{"formula": "amorphous In-Ga mixed oxide with a molar In-to-Ga ratio of 1:1", "case": "In atom (bonded to 6 O; 3.24 Å from the defect) at interstitial H (charge -1; as H on metal; nearest metals Ga at 1.6 Å, Ga at 2.0 Å, Ga at 2.8 Å, In at 3.2 Å and In at 3.2 Å)", "xc": "r²SCAN", "remark": "not checked against measurements; a learned potential made the glass; usually not the lowest form at this charge; without the cell's charged background, about 0.2 eV higher per unit of positive charge; with the core hole its sign may differ", "initial-state In 1s binding-energy shift (relative to its element's mean in the defect-free film) [eV]": 0.18, "initial-state In 1s binding-energy shift (relative to the same atom without the defect) [eV]": -0.04}
{"formula": "aqueous conversion of [HfF3(H2O)5]⁺ (dodecahedral, singlet) to [HfF3(H2O)3]⁺ (octahedral, singlet)", "case": "balanced with H2O(l)", "xc": "LC-ωPBE-D3(BJ)/SMD//B3LYP-D4 with no outer waters", "remark": "not checked against measurements; a structure keeps a stray imaginary mode", "standard Gibbs energy change at 25 °C [kJ/mol]": -13.2}
{"formula": "reaction NH3* → NH2* + H* on Si-terminated ZrSi2(021) (axes c < a < b)", "xc": "harmonic transition-state theory on RPBE//rev-vdW-DF2", "log10 of the forward rate constant in s⁻¹ (200 °C)": 3.6, "log10 of the forward rate constant in s⁻¹ (300 °C)": 5.2, "log10 of the forward rate constant in s⁻¹ (400 °C)": 6.3, "log10 of the backward rate constant in s⁻¹ (300 °C, per site at unit coverages)": -3.4, "log10 of the reaction probability per collision from the gas (300 °C)": -7.0}
{"formula": "free pair of neutral silicon and technetium atoms", "case": "lowest-energy electronic solution found, vs. two non-interacting atoms", "xc": "scalar-relativistic LDA", "remark": "not checked against measurements", "interaction energy (1.1 Å apart) [eV]": 59.43, "interaction energy (1.2 Å apart) [eV]": 36.17, "interaction energy (1.3 Å apart) [eV]": 21.08, "interaction energy (1.4 Å apart) [eV]": 11.60, "interaction energy (1.5 Å apart) [eV]": 5.201, "interaction energy (1.6 Å apart) [eV]": 0.897}
{"formula": "wurtzite zinc monoxide", "sg": "P6_3mc, No. 186", "case": "B substituting for Zn, charge state +1, free-carrier scattering neglected, defect concentration 1 × 10²⁰ cm⁻³, T = 300 K, RTA", "xc": "r2SCAN + T-matrix and Boltzmann transport", "remark": "this method missed its lab check on dopants that give free carriers; the defect's scattering is probably a little low", "phonon frequency (below which 50% of the heat is carried) [THz]": 1.9, "phonon mean free path (below which 50% of the heat is carried) [nm]": 120}
{"formula": "CuAu-I ordered In0.5Ga0.5As", "sg": "P-4m2, tetragonal", "case": "interstitial silver diffusion, an ordered alloy, path: the lowest for long-range travel, charge +1", "xc": "GGA-PBEsol", "remark": "a rival form or path lies close; not checked against measurements", "migration volume (positive if pressure raises the barrier) [Å³]": 3.4, "slope of the migration barrier with tensile biaxial strain in the (001) plane [meV/%]": -10, "slope of the migration barrier with tensile strain under uniaxial stress along [100] of the tetragonal cell (minimum over orientations) [meV/%]": -22, "slope of the migration barrier with tensile strain under uniaxial stress along [100] of the tetragonal cell (maximum over orientations) [meV/%]": 12}
{"formula": "aqueous conversion of [Cu(C2H3O2)(OH)(H2O)3] (square pyramidal, doublet, ligand bound by 1 carboxyl O) to [Cu(C2H3O2)(OH)(H2O)2] (square planar, doublet, ligand bound by 1 carboxyl O)", "case": "balanced by liquid water; ligand, in any protonation state: acetate", "xc": "LC-ωPBE-D3(BJ)/SMD//B3LYP-D4 with no outer waters", "remark": "not checked against measurements", "standard Gibbs energy change at 25 °C [kJ/mol]": -1.5}
{"formula": "a 5-layer stack of MoS2 in AbA BaB AcA CaC AcA stacking", "case": "sites lettered from the bottom, anions in capitals", "xc": "rev-vdW-DF2", "remark": "not checked against measurements", "spacing between the facing atomic planes of layers 1 and 2 (from the bottom) [Å]": 3.040, "spacing between the facing atomic planes of layers 2 and 3 (from the bottom) [Å]": 3.014, "spacing between the facing atomic planes of layers 3 and 4 (from the bottom) [Å]": 3.039, "spacing between the facing atomic planes of layers 4 and 5 (from the bottom) [Å]": 3.040}
{"formula": "free pair of neutral hydrogen and silver atoms", "case": "lowest-energy electronic solution found, vs. two non-interacting atoms", "xc": "scalar-relativistic r2SCAN", "remark": "not checked against measurements", "interaction energy (0.05 Å apart) [eV]": 8839.0, "interaction energy (0.07 Å apart) [eV]": 5521.0, "interaction energy (0.1 Å apart) [eV]": 3213.0, "interaction energy (0.125 Å apart) [eV]": 2219.1, "interaction energy (0.15 Å apart) [eV]": 1610.0, "interaction energy (0.2 Å apart) [eV]": 947.6}
{"formula": "4H-SiC", "case": "gallium dopant on a silicon site (GaSi), minimum-energy configuration at every charge state", "xc": "r²SCAN", "remark": "not checked against measurements", "relaxation volume (charge 0) [Å³]": 4.2, "slope of the formation energy with tensile biaxial strain in the (001) plane (charge 0) [meV/%]": -75, "slope of the formation energy with tensile strain under uniaxial stress along [100] (charge 0, minimum over orientations) [meV/%]": -80, "slope of the formation energy with tensile strain under uniaxial stress along [100] (charge 0, maximum over orientations) [meV/%]": -5}
{"formula": "(101) surface of α-cristobalite SiO2 with a single-silanol density of 4.9 nm⁻²", "case": "O atom (in C2H8GaHfO3; bonded to Ga and Hf; accepting an H bond from O) of the adsorbed product of the step Hf-O-H* + GaMe3 → Hf-O-GaMe2* + CH4 (earlier: HfCl4 binds at O-H and loses Cl as HCl, then H2O replaces the grafted group's Cl with OH, releasing HCl (three times)), adsorbed at a surface density of 0.61 × 10¹⁴ per cm²", "xc": "r2SCAN on r2SCAN+rVV10 geometries", "remark": "the product may have lower forms", "Bader charge of O (ground state) [e]": -1.28, "Bader charge of O (with the core hole, counting its charge) [e]": -0.76, "adsorbate's gain of Bader electrons with the core hole (which overstates the charge transfer)": 0.18}
{"formula": "cluster of 3 Mo atoms on a 1L h-BN sheet", "case": "energetically preferred flat adsorption geometry", "xc": "r2SCAN+rVV10", "shortest Mo-Mo distance within the cluster [Å]": 2.21, "shortest distance to a surface N atom [Å]": 2.27, "net Bader charge on the cluster [e]": 0.63, "net Hirshfeld spin moment on the cluster [μB]": 1.8, "adhesion energy against the free cluster frozen in this shape (positive if bound) [eV]": 1.74}
{"formula": "gaseous BCl(PH3)", "case": "name: chloro(phosphine)boron", "xc": "ωB97M-V//ωB97X-D3(BJ)", "remark": "a ground state's spin is unsure", "root-mean-square radius of the orbital emptied by vertical ionization [Å]": 2.0}
{"formula": "BMe3 adsorbed on Ru(0001), with a quarter layer of O in hcp hollows (2×2)", "case": "adsorbed without dissociation, 0.99/nm²", "xc": "vdW-DF2", "remark": "not checked against measurements", "adsorption energy (negative if bound) [eV]": -0.45}
{"formula": "wurtzite Al0.67Sc0.33N in which Zn replaces 8.33% of the cations and O replaces 8.33% of the anions", "case": "zero stress, one Al28Sc16Zn4N44O4 special quasirandom structure (SQS)", "xc": "r2SCAN+rVV10", "remark": "this method missed its lab check", "optical permittivity perpendicular to c": 4.98, "optical permittivity along c": 5.26}
{"formula": "(100) slab in vacuum with 2 cation layers cleaved from bulk θ-Al2O3 (space group C2/m)", "case": "indices based on a 11.8 × 2.9 × 5.6 Å unit cell, bare surfaces", "xc": "r2SCAN+rVV10", "remark": "not checked against measurements", "surface stress along the cell's 2.90 Å edge (positive if tensile) [N/m]": 3.97, "surface stress perpendicular to the cell's 2.90 Å edge (positive if tensile) [N/m]": 2.27, "magnitude of the shear surface stress along the cell's 2.90 Å edge [N/m]": 0.00}